Within hybrid DFT (HSE06), CsCrO3(OH) (P21/c, monoclinic) is found to have a calculated least direct gap of 4.42 eV and a calculated band gap with spin-orbit coupling of 4.38 eV.
YZrS3 (Pnma) was studied in DFT (r2SCAN), where its bulk over shear modulus equals 2.03, its longitudinal sound speed equals 5.86 km/s, its transverse sound speed equals 3.19 km/s, its mean sound speed equals 3.56 km/s, its Debye temperature equals 390 K and its minimum lattice thermal conductivity equals 0.92 W/(m K).
La3Y (C2/m, monoclinic) was studied in DFT (r2SCAN), where its net magnetic moment equals 0.00 μB per atom.
Within hybrid DFT (HSE06), ordered Rb0.5Na0.5SnBr3 (R3, rhombohedral) is found to have a calculated band gap of 2.29 eV.
Within DFT (r2SCAN), pyrite-type PdAs2 is found to have a wavelength (dip in reflectance) of 740 nm and a reflectance (dip in reflectance) of 55 %.
Within DFT (r2SCAN), La4Rh2Au5 (P2/m, monoclinic) is found to have a colour CIELAB (L*) of 75, a colour CIELAB (a*) of 1, a colour CIELAB (b*) of 0.00 and a colour CIELAB (C*) of 1.
Within hybrid DFT (HSE06), CuMg14VO16 (Pmmm, orthorhombic) is found to have a calculated band gap of 0.00 eV.
Ba2MgUS6 (P21/c, monoclinic) was studied in r2SCAN+rVV10, where its band centre from the valence band top (filled shells, S 3p) equals -1.76 eV.